Computed values

Task: estimate the r2SCAN result for an O vacancy with added H and OH near the interface of GeO2 on Ge(001) (0.4 Å into the amorphous GeO2 from interface 1) (remark: one site in one model; this method missed its lab check).
Answer: O–H interatomic distance, q = 0 0.972 angstrom, harmonic O–H stretching wavenumber in charge state 0 3598 cm^-1, anharmonic O–H stretch-mode frequency at charge state 0 3368 cm^-1, harmonic O–deuterium stretch wavenumber, q = 0 2619 cm^-1 and anharmonic O-D stretch wavenumber at charge state 0 2498 cm^-1

Q: What does r2SCAN give for Sn on Ga's site with added H near the interface of amorphous SiO2 on β-Ga2O3(-201) (2.6 Å into the β-Ga2O3 from interface 1) (remark: one site in one model; this method missed its lab check)?
A: The O–H interatomic distance, q = +2 is 1.006 angstrom, the harmonic O–H stretching wavenumber in charge state +2 is 2932 cm^-1, the anharmonic O–H stretch-mode frequency at charge state +2 is 2493 cm^-1, the harmonic O–deuterium stretch wavenumber, q = +2 is 2135 cm^-1 and the anharmonic O-D stretch wavenumber at charge state +2 is 1910 cm^-1.